crystal & symmetry & functional & N(E) within ~0.4 eV of E$_{F}$ [states/eV per atom] \\
\hline
BaFeP & P4/nmm & TM & 0.824 \\